Within r²SCAN+U, VAl₂GaO₆ [R3, rhombohedral] (T = 300 K) is found to have a cubic anharmonicity of the forces at classical thermal amplitudes as a percentage of the harmonic term of 12, a four-phonon percentage of the total scattering rate of heat-carrying phonons of 3 and a percentage contribution of tunneling to thermal conductivity of 4.
Within r²SCAN+rVV10, Au₂SrS₂ [I4₁/amd, tetragonal] (T = 300 K) is found to have a cubic anharmonicity of the forces at classical thermal amplitudes as a percentage of the harmonic term of 24, a four-phonon percentage of the total scattering rate of heat-carrying phonons of 25 and a percentage contribution of tunneling to thermal conductivity of 8.
Ta2O5 [Cmcm] (at 600 K) was studied in r²SCAN, where its cubic anharmonicity of the forces at classical thermal amplitudes as a percentage of the harmonic term equals 20, its four-phonon percentage of the total scattering rate of heat-carrying phonons equals 22 and its percentage contribution of tunneling to thermal conductivity equals 15.
YKS₂ [R-3m, rhombohedral] (T = 600 K) was studied in r²SCAN+rVV10, where its cubic anharmonicity of the forces at classical thermal amplitudes as a percentage of the harmonic term equals 27, its four-phonon percentage of the total scattering rate of heat-carrying phonons equals 14 and its percentage contribution of tunneling to thermal conductivity equals 5.
ZnMg₂F₆ [Pnnm, orthorhombic] (T = 300 K) was studied in r²SCAN, where its cubic anharmonicity of the forces at classical thermal amplitudes as a percentage of the harmonic term equals 20, its four-phonon percentage of the total scattering rate of heat-carrying phonons equals 6 and its percentage contribution of tunneling to thermal conductivity equals 9.
VAlLa₃S₇ [P6₃, hexagonal] (T = 600 K) was studied in r²SCAN, where its cubic anharmonicity of the forces at classical thermal amplitudes as a percentage of the harmonic term equals 25, its four-phonon percentage of the total scattering rate of heat-carrying phonons equals 7 and its percentage contribution of tunneling to thermal conductivity equals 20.
Within r²SCAN+rVV10, GaSrBaGeN [P2₁/m, monoclinic] (T = 300 K) is found to have a cubic anharmonicity of the forces at classical thermal amplitudes as a percentage of the harmonic term of 20, a four-phonon percentage of the total scattering rate of heat-carrying phonons of 6 and a percentage contribution of tunneling to thermal conductivity of 4.
MnBi₂F₁₂ [P1, triclinic] (T = 300 K) was studied in r²SCAN+U, where its cubic anharmonicity of the forces at classical thermal amplitudes as a percentage of the harmonic term equals 18, its four-phonon percentage of the total scattering rate of heat-carrying phonons equals 24 and its percentage contribution of tunneling to thermal conductivity equals 43.
Within r²SCAN, Li2CaGeO4 [I-42m] (at 600 K) is found to have a cubic anharmonicity of the forces at classical thermal amplitudes as a percentage of the harmonic term of 23, a four-phonon percentage of the total scattering rate of heat-carrying phonons of 23 and a percentage contribution of tunneling to thermal conductivity of 16.
ScLa₃S₆ [Pnnm, orthorhombic] (T = 300 K) was studied in r²SCAN, where its cubic anharmonicity of the forces at classical thermal amplitudes as a percentage of the harmonic term equals 16, its four-phonon percentage of the total scattering rate of heat-carrying phonons equals 5 and its percentage contribution of tunneling to thermal conductivity equals 15.
Within r²SCAN+rVV10, AlBa₃Sb₃ [Cmce, orthorhombic] (T = 600 K) is found to have a cubic anharmonicity of the forces at classical thermal amplitudes as a percentage of the harmonic term of 30, a four-phonon percentage of the total scattering rate of heat-carrying phonons of 11 and a percentage contribution of tunneling to thermal conductivity of 25.
Within r²SCAN, Ir₃Si₄ [Pnma, orthorhombic] (T = 600 K) is found to have a cubic anharmonicity of the forces at classical thermal amplitudes as a percentage of the harmonic term of 20, a four-phonon percentage of the total scattering rate of heat-carrying phonons of 8 and a percentage contribution of tunneling to thermal conductivity of 9.